Simulation summary

ωB97M-V/SMD//B3LYP-D4 predicts that the second transition state in the aqueous cleavage of the Nb-N bond of NbO(OH)2-NHNbO(OH)2 (a cluster model of the oxidised surface of a nitride of Nb) by HF (3 further explicit waters, etchant at 1 mol/L, a path on which the metal first binds the new group; at this point: Nb-N breaks and H transfer) has a Nb(central)–N(leaving) Wiberg index of 0.05, a central Nb atomic charge (IAO) of 1.89 e and a net atomic charge of the leaving N from IAO population analysis of -0.98 e.

ωB97M-V/SMD//B3LYP-D4 predicts that the third transition state in the aqueous cleavage of the Nb-N bond of NbO(OH)2-NHNbO(OH)2 (a cluster model of the oxidised surface of a nitride of Nb) by H3PO4 (3 further explicit waters, etchant at 1 mol/L, a path on which the metal first binds the new group; at this point: Nb-O forms) has a Nb(central)–N(leaving) Wiberg index of 0.51, a central Nb atomic charge (IAO) of 1.82 e, a net atomic charge of the leaving N from IAO population analysis of -0.95 e and a Wiberg bond order (WBO) of the forming niobium–oxygen bond of 0.08.